Computed values

Calculations on Be on Ga's site in α-Ga2O3 (R-3c) with HSE06 yield a nearest-neighbor Be-O distance (charge state +3) of 1.55 Å, an off-center distance of the Be dopant, charge state +3 of 0.86 Å, a nearest-neighbor Be-O distance (charge state +1) of 1.63 Å, an off-center distance of the Be dopant, charge state +1 of 0.53 Å, a nearest-neighbor Be-O distance (charge state -1) of 1.63 Å and an off-center distance of the Be dopant, charge state -1 of 0.63 Å.